Crystal; Case; Theory; Remark; Initial-state contribution to the In 1s binding energy shift from the average over In atoms in the defect-free film [eV]; In 1s BE shift (initial state only, same atom, defective minus pristine) [eV]
low-density a-InGaZnO₄ model with ρ = 5.24 g·cm⁻³; "In atom (with a share of the trapped electrons; neighbours O at 2.13, 2.14, 2.21 and 2.24 Å; nearest metal In at 2.81 Å; 1.72 Å from the defect) at an O vacancy (charge 0; the missing O was bonded to 2 In and 1 Ga; nearest metals In at 1.7 Å, In at 1.8 Å, Ga at 2.2 Å, Ga at 2.9 Å and In at 3.4 Å)"; DFT (r2SCAN); "not checked against measurements; a learned potential made the glass; with the core hole its sign may differ"; -0.07; -0.21